fcc Al, (110)-plane biaxial strain: -2.4% by LDA => D(EF) 0.403 states/eV per atom, average band velocity magnitude at EF 14.78 10⁵ m/s